First-principles data

[PET-OMat-S (machine-learned potential)] Ti7PtAg4 (C2/m) (remark: doubtful: the cell and its end members may not have kept one structure): energy of mixing from Pt2Ag and Ti2Ag in the Cmmm structure = -141.5 meV/atom